DFT results

[DFT-PBE] CaAl2Si2-type BaMg2As2 (P-3m1): volume per atom = 27.5 Å3/atom
[DFT-PBEsol] ScZrTaV (No. 25), (001) biaxial strain, ε = +0.75%: density of states within about 0.2 eV of the Fermi energy = 1.095 states/eV per atom, mean Fermi speed = 3.094 10⁵ m/s, strain energy per atom = 1.263 meV/atom, mean biaxial stress (tension positive) = 1.429 GPa
[DFT (LDA)] ScMn5Sn2C2 (I4/mmm): magnetization M = 0.97 μB/atom
[rev-vdW-DF2] MgSnO2 (No. 99): m_e* = 0.63 mₑ